Computed values

With r²SCAN, we obtain for substitutional Ti on the Al site at the NiAl(110)/Ru(0001) coincidence interface (most stable site, one solute atom per 0.93 nm², matched at 8:15 surface cells, rotated by 30°, Ru strained by -0.2% and -2.2%) (remark: an idealized interface, with no sites tried inside the Ru) a closest Ti-Ru separation at the solute atom of 2.32 Å, a closest Ti-Ni separation at the solute atom of 2.49 Å, a closest Ti-Al separation at the solute atom of 2.80 Å, a QTAIM charge of the Ti solute of 1.40 e and a Voronoi cell volume of the Ti solute of 12.9 Å^3.